Computed values

Compound, Symmetry, Case, Functional, Remark, Result
MgO, -, "nitrogen–sodium defect pair (NO–NaMg), charge +4, Cs symmetry, local vibrational mode: the 2nd highest of 3", PBEsol at r²SCAN's lattice, "its lab check passed, but had no case like this", harmonic vibrational frequency 790 1/cm
"slab model of the orthorhombic Pca21 HfO₂ (001) surface (free-standing, 6 cation layers)", -, "Ps ∥ c, 1×2, 2 OH⁻ added on the face the polarization points toward and 2 H⁺ on the opposite face, 1 Al for Hf with 1 F for O per 52 Å² cell, dopants in the first cation layer at the face the polarization points toward", r²SCAN+rVV10, this method missed its lab check; includes a rearrangement of a face with the dopants in the middle, "E_seg (referenced to the film center, negative if favorable) -1.001 eV per Al"
dissociation of adsorbed CH₃CH(CH₃)NCHCH into CH₃C(CH₃)NCHCH* and H* on Al-terminated NiAl(100), -, -, optB88-vdW//rev-vdW-DF2, the same calculation in rev-vdW-DF2 missed its lab check, activation energy from the adsorbed reactant 0.88 eV
TaAs, I4₁md, "freestanding (001) thin film (t = 0.59 nm), asymmetric slab of 4 atomic layers, ordered O adlayer (8.4 atoms/nm²) on the Ta-terminated top surface", RPBE on rescaled r²SCAN geometries, not checked against measurements, "surface binding energy per adsorbed O atom with respect to ½ O₂ (negative if favourable, not ZPE-corrected) -4.47 eV"
m-ZrO₂, -, "strontium–vacancy defect pair (SrZr–VO), lowest-energy configuration for each charge state", HSE06, not checked against measurements, "trap level Et − Ev (1−/2−) 4.86 eV; rate of change with pressure of ET − EV for the (-1/-2) level 9 meV/GPa; pressure coefficient of the (-1/-2) transition level relative to the conduction band, as depth below the CBM -13 meV/GPa"
an adlayer of NO on Al-terminated D023-ZrAl3(110), -, 1.47 nm² cell, RPBE//rev-vdW-DF2, not checked against measurements; at best metastable in rev-vdW-DF2, "ΔE_ads per adsorbate (mean, 0.7 nm^-2, negative = exothermic) -2.23 eV; ΔE_ads per adsorbate (mean, 2.7 nm^-2, negative = exothermic) -2.08 eV"
AlN, -, "yttrium–nitrogen defect pair (Y_Al–Nᵢ), charge +3, atom: Al with 6 N at 1.82 to 2.33 Å and 1 Al at 2.63 Å, 2.3 Å from the defect", HSE06 ΔSCF on r²SCAN geometries, "such values missed their lab check, which had only other elements; an unsure alignment", Al 2p core-level shift relative to the perfect crystal 2.04 eV
IrO₂, P4₂/mnm, "Pd solute, chemical potentials bounded by the elemental phases or spontaneous vacancy formation, competing compounds not considered", r²SCAN, this method missed its lab check; this route is in doubt, "activation energy for Ir-vacancy-mediated diffusion at equilibrium under Ir-rich conditions, referenced to the most stable site 8.38 eV; equilibrium activation energy for diffusion by the Ir vacancy mechanism, relative to its most stable site (O-rich limit) 5.53 eV"
amorphous Al3O3N, -, "reaction Al-O + H2 → Al-H + H-O of one molecule with one Al-O bond, at one 1.74 Å bond picked for a low transition state, with the attacked Al bonded to 3 O and 1 N, and the leaving O to 3 Al at angles of 117° and 126° to the bond", r²SCAN+rVV10, "barely checked against measurements; a learned potential made the glass; probably about 0.2 eV too low, to judge by coupled cluster on molecules; the search is unsure in glasses with a metal; the attacked bond doesn't fully break", relative TS energy ΔETS (w.r.t. the gas-phase reactant and guest-free glass) 1.30 eV; ETS − E(lowest state of the molecule beside the bond) 0.71 eV
ZrSi₂, Cmcm, "boron hopping between interstitial positions, stable configuration: substitutional B on the Si sublattice plus the ejected Si atom", r²SCAN+rVV10 on rescaled r²SCAN geometries, not checked against measurements; an unconverged hop may be higher, activation energy for migration along [001] neglecting zero-point energy 1.16 eV; ZPE-corrected migration barrier in the [001] direction (ZPE from r2SCAN) 1.15 eV
gaseous Se(OH)(OtBu), -, name: (tert-butoxo)(hydroxo)selenium, CCSD(T)//ωB97X-D3(BJ), not checked against measurements, ionisation energy (vertical) 8.59 eV; IP_ad 8.15 eV; adiabatic electron affinity EA_ad 0.70 eV; vertical detachment energy (VDE) of the anion 2.65 eV
cubic Sc₂O₃, Ia3̄, "fluorine–nitrogen defect pair (FO–NO), lowest-energy configuration for each charge state", r²SCAN, the supercell may bias an open shell's anisotropy; not checked against measurements, "lowest (most negative or least positive) strain derivative of the formation energy among defect orientations, (001) biaxial tension, charge state +1, Fermi level at the valence band maximum -62 meV/%; largest (most positive) strain derivative of the formation energy among defect orientations, (001) biaxial tension, charge state +1, Fermi level at the valence band maximum -17 meV/%; rate of change of the formation energy with uniaxial-stress tensile strain along [110], q = +1, Fermi energy at the valence band edge, lowest value over orientations -36 meV/%; upper limit over orientations of the formation energy vs. tensile strain slope, uniaxial stress along [110], charge +1, Fermi energy at the valence band edge 1 meV/%"
gas-phase dissociative ionization e⁻ + ScH(OiPr)2 → Sc(OiPr)2⁺ + H + 2 e⁻, -, -, ωB97M-V//ωB97X-D3(BJ), not checked against measurements, "Eth (thermochemical, 0 K) 8.64 eV"
Pca2_1 Hf₀.₅Zr₀.₅O₂(001) ferroelectric capacitor with Si-terminated CoSi₂(001) electrodes under short-circuit boundary conditions, -, "8 cation planes thick, ordered alloy, fluorite-type CoSi2 strained to fit the film, abrupt single-domain model, polarization counted from cubic fluorite, with 1 O added for each outermost cation at its top interface, polarized away from the top interface", HSE06 band edges on the r²SCAN+rVV10 line-up, this method missed its lab check; the electrode is strained by up to 5.1%, electron Schottky barrier height with polarization pointing away from the interface 1.83 eV; n-type SBH (polarization into the interface) 1.92 eV; hole Schottky barrier height with polarization pointing away from the interface 3.91 eV; hole barrier height for polarization directed toward the interface 3.83 eV
"AlCl₂F adsorbed on the F-precovered (11.7 nm⁻²), Al/Ir-terminated IrAl(110) surface", -, lateral cell area: 1.02 nm², RPBE//rev-vdW-DF2, the same calculation in rev-vdW-DF2 missed its lab check on clean surfaces; the surface itself rearranges; an adsorbed state may be short-lived; the layer has a lower arrangement that the search missed; may include a further rebuilding of the surface, energy of adsorption (negative = exothermic) -0.09 eV
Ge–Si bond cleavage in Ge(SiH₃)(OH)₂-SiH₃ (a cluster model of SiGe) by OH⁻ in aqueous solution, -, "no extra explicit H2O, [etchant] = 1 M, associative mechanism", PBE0-D3(BJ)/SMD//B3LYP-D4, "this method missed its lab check; with so few waters the separated reactants lie too high, so the etchant seems too reactive", "ΔG(separated reactants → reactant complex) at 25 °C -32.3 kJ mol⁻¹; Gibbs free energy of the first transition state (Ge-O bond formation and H transfer) relative to the separated reactants at 25 °C 3.3 kJ mol⁻¹; ΔG(INT1, adduct) at 25 °C relative to separated reactants -17.3 kJ mol⁻¹; ΔG of TS2 vs. separated reactants (Ge–Si cleavage, 25 °C) 13.2 kJ mol⁻¹; ΔG(separated reactants → Int2) at 25 °C, with the bond cleaved and a new substituent on the central atom 9.9 kJ mol⁻¹; free energy of the H-transfer transition state TS3 relative to the isolated reactants at 25 °C 21.2 kJ mol⁻¹"